Computed values

According to harmonic transition-state theory on rev-vdW-DF2, the reaction of adsorbed IrF6 with adsorbed H to give adsorbed IrF5 and adsorbed HF on Ir(211) pre-covered with 5.5 H atoms per nm² (simulation cell of 1.09 nm² in the surface plane) (remark: this method missed its lab check on clean surfaces' barriers; only an estimate, as no saddle converged; may be too fast, as any rise to the separated fragments isn't counted) has a log10 of the forward rate constant in s⁻¹ (200 °C, per site at unit coverages) of 5.3, a log10 of the forward rate constant in s⁻¹ (300 °C, per site at unit coverages) of 6.8 and a log10 of the forward rate constant in s⁻¹ (400 °C, per site at unit coverages) of 7.8.
According to harmonic transition-state theory on optB88-vdW//rev-vdW-DF2, the reaction Al(CH3)* + H* → Al* + CH4* on Al/Cu-terminated θ-CuAl2(101) (remark: the same calculation in rev-vdW-DF2 missed its lab check on barriers) has a log10 of the forward rate constant in s⁻¹ (200 °C, per site at unit coverages) of -5.0, a log10 of the forward rate constant in s⁻¹ (300 °C, per site at unit coverages) of -1.9, a log10 of the forward rate constant in s⁻¹ (400 °C, per site at unit coverages) of 0.3 and a log10 of the backward rate constant in s⁻¹ (300 °C, per site at unit coverages) of -3.5.
According to harmonic transition-state theory on RPBE//rev-vdW-DF2, the reaction Rh(C2H4)2(acac)* → Rh(C2H4)(acac)* + C2H4* on Rh(211) precovered with 7.3 CO per nm² (1.78 nm² cell, acac: acetylacetonate) (remark: the barrier may be far too high, as the path may not begin at the reactant's lowest pose; a lower path may have been missed; DFT didn't follow the whole path; may be too fast, as any rise to the separated fragments isn't counted; the reactant is unbound in this method, so this means little) has a log10 of the forward rate constant in s⁻¹ (200 °C) of -18.8, a log10 of the forward rate constant in s⁻¹ (300 °C) of -13.4 and a log10 of the forward rate constant in s⁻¹ (400 °C) of -9.6.
According to harmonic transition-state theory on r²SCAN+rVV10//rev-vdW-DF2, splitting of chemisorbed CH3N(CH3)CH2CH2NCH3 into adsorbed CH3N(CH3)CH2CHNCH3 and a hydrogen adatom on Al-terminated Ni2Al3(10-11) (remark: the same calculation in rev-vdW-DF2 missed its lab check on barriers) has a log10 of the forward rate constant in s⁻¹ (200 °C) of -0.5, a log10 of the forward rate constant in s⁻¹ (300 °C) of 2.1, a log10 of the forward rate constant in s⁻¹ (400 °C) of 3.8 and a log10 of the backward rate constant in s⁻¹ (300 °C, per site at unit coverages) of -1.8.
At the harmonic transition-state theory on optB88-vdW//rev-vdW-DF2 level, the reaction MoO2(acac)2* + O* → MoO2(CH3C(O)CHC(CH2)O)(acac)* + OH* on Mo(321) precovered with 7.8 O per nm² (1.67 nm² cell, acac: acetylacetonate) (remark: the same calculation in rev-vdW-DF2 missed its lab check on clean surfaces' barriers; the layer rearranges into a higher form than its reference, and a lower one may exist; no saddle, and the path may rise further; may be too fast, as any rise to the separated fragments isn't counted) shows a log10 of the forward rate constant in s⁻¹ (200 °C, per site at unit coverages) of -4.0, a log10 of the forward rate constant in s⁻¹ (300 °C, per site at unit coverages) of -1.5 and a log10 of the forward rate constant in s⁻¹ (400 °C, per site at unit coverages) of 0.2.
At the harmonic transition-state theory on RPBE//rev-vdW-DF2 level, Al(CH3)3Cl(ads) → Al(CH3)2Cl(ads) + CH3(ads) on Ru(0001) (remark: a bond is so stretched that an adsorbate may be little more than its pieces) shows a log10 of the forward rate constant in s⁻¹ (200 °C) of 10.8, a log10 of the forward rate constant in s⁻¹ (300 °C) of 11.1 and a log10 of the forward rate constant in s⁻¹ (400 °C) of 11.4.
According to harmonic transition-state theory on optB88-vdW//rev-vdW-DF2, cyclo[C(CH2CH3)(SiH3)CHCHCHCH]_ads → cyclo[C(CH2CH3)(SiH2)CHCHCHCH]_ads + H_ads at the Co/Si-terminated CoSi2(110) surface (remark: the same calculation in rev-vdW-DF2 missed its lab check on barriers; the barrier may be too low, as DFT didn't follow the whole path; it probably has a faster way to split) has a log10 of the forward rate constant in s⁻¹ (200 °C) of 2.8, a log10 of the forward rate constant in s⁻¹ (300 °C) of 4.4, a log10 of the forward rate constant in s⁻¹ (400 °C) of 5.5, a log10 of the backward rate constant in s⁻¹ (300 °C, per site at unit coverages) of -0.9 and a log10 of the reaction probability per collision from the gas (300 °C) of -2.2.
At the harmonic transition-state theory on rev-vdW-DF2 level, cleavage of Al(CH3)F* into Al(CH3)* and F* on RhAl(110) with Al/Rh termination and 6.9 preadsorbed Al(CH3) per nm² (simulation cell of 1.01 nm² in the surface plane) (remark: this method missed its lab check on clean surfaces' barriers; the layer rearranges into a higher form than its reference, and a lower one may exist; an adsorbed state may be short-lived; the saddle has no imaginary mode on a rigid slab; the surface itself rearranges) shows a log10 of the forward rate constant in s⁻¹ (200 °C) of -2.4, a log10 of the forward rate constant in s⁻¹ (300 °C) of 0.4 and a log10 of the forward rate constant in s⁻¹ (400 °C) of 2.3.
According to harmonic transition-state theory on RPBE//rev-vdW-DF2, the reaction dmbd* → CH3C(CH)C(CH2)CH3* + H* on Al/Ru-terminated RuAl(110) (dmbd: 2,3-dimethylbutadiene) has a log10 of the forward rate constant in s⁻¹ (200 °C) of 8.7, a log10 of the forward rate constant in s⁻¹ (300 °C) of 9.4, a log10 of the forward rate constant in s⁻¹ (400 °C) of 10.0, a log10 of the backward rate constant in s⁻¹ (300 °C, per site at unit coverages) of 8.6 and a log10 of the reaction probability per collision from the gas (300 °C) of -2.6.
According to harmonic transition-state theory on RPBE//rev-vdW-DF2, the reaction Mo(NH2)(HI)I3* → Mo(NH2)I3* + HI* on Mo/N-terminated β-Mo2N(001) (remark: the program warned about an electronic state; only an estimate, as no saddle converged) has a log10 of the forward rate constant in s⁻¹ (200 °C) of 12.4, a log10 of the forward rate constant in s⁻¹ (300 °C) of 12.5 and a log10 of the forward rate constant in s⁻¹ (400 °C) of 12.5.
At the harmonic transition-state theory on RPBE//rev-vdW-DF2 level, the reaction Ta(CH3OH)N* → TaN* + CH3OH* on N-terminated ε-TaN(10-11) shows a log10 of the forward rate constant in s⁻¹ (200 °C) of 3.7, a log10 of the forward rate constant in s⁻¹ (300 °C) of 5.2, a log10 of the forward rate constant in s⁻¹ (400 °C) of 6.4 and a log10 of the backward rate constant in s⁻¹ (300 °C, per site at unit coverages) of 5.0.
According to harmonic transition-state theory on rev-vdW-DF2, the reaction SiH3CH3* → CH3* + SiH3* on Ni/Si-terminated NiSi(111) precovered with 5.2 CH3 per nm² (simulation cell of 1.16 nm² in the surface plane) (remark: this method missed its lab check on clean surfaces' barriers; the barrier may be too high, as the path starts above the reactants' lowest state; the layer rearranges into a higher form than its reference, and a lower one may exist) has a log10 of the forward rate constant in s⁻¹ (200 °C) of -7.8, a log10 of the forward rate constant in s⁻¹ (300 °C) of -4.8, a log10 of the forward rate constant in s⁻¹ (400 °C) of -2.7, a log10 of the backward rate constant in s⁻¹ (300 °C, per site at unit coverages) of 1.1 and a log10 of the reaction probability per collision from the gas (300 °C, if the layer doesn't block it) of -17.4.
According to harmonic transition-state theory on rev-vdW-DF2, the CHNH2* → NH2* + CH* step on the ScSi(010) slab with Sc and Si in its terminating layer (bulk axis order c < a < b) (remark: this method missed its lab check on barriers) has a log10 of the forward rate constant in s⁻¹ (200 °C) of 7.9, a log10 of the forward rate constant in s⁻¹ (300 °C) of 8.9, a log10 of the forward rate constant in s⁻¹ (400 °C) of 9.6 and a log10 of the backward rate constant in s⁻¹ (300 °C, per site at unit coverages) of -4.8.
According to harmonic transition-state theory on r²SCAN+rVV10//rev-vdW-DF2, bond scission in adsorbed SiIN(CH3)2 yielding SiN(CH3)2* + I* on the Si/Ti-terminated (131) plane of the C54 polymorph of TiSi2 (Miller indices for a < b < c) (remark: the same calculation in rev-vdW-DF2 missed its lab check on barriers; a bond is so stretched that an adsorbate may be little more than its pieces) has a log10 of the forward rate constant in s⁻¹ (200 °C) of 7.7, a log10 of the forward rate constant in s⁻¹ (300 °C) of 8.6 and a log10 of the forward rate constant in s⁻¹ (400 °C) of 9.2.
According to harmonic transition-state theory on RPBE//rev-vdW-DF2, loss of CH3CH(CH3)O from surface-bound TiO(CH3CH(CH3)O), giving TiO* + CH3CH(CH3)O*, on N/Ti-terminated TiN(100) has a log10 of the forward rate constant in s⁻¹ (200 °C) of -6.6, a log10 of the forward rate constant in s⁻¹ (300 °C) of -3.2, a log10 of the forward rate constant in s⁻¹ (400 °C) of -0.8 and a log10 of the backward rate constant in s⁻¹ (300 °C, per site at unit coverages) of 7.7.
At the harmonic transition-state theory on optB88-vdW//rev-vdW-DF2 level, the reaction CH3CHO* → CH3CO* + H* on Al-terminated NiAl(100) (remark: the same calculation in rev-vdW-DF2 missed its lab check on barriers) shows a log10 of the forward rate constant in s⁻¹ (200 °C) of 7.9, a log10 of the forward rate constant in s⁻¹ (300 °C) of 8.9, a log10 of the forward rate constant in s⁻¹ (400 °C) of 9.6, a log10 of the backward rate constant in s⁻¹ (300 °C, per site at unit coverages) of 4.5 and a log10 of the reaction probability per collision from the gas (300 °C) of 0.0.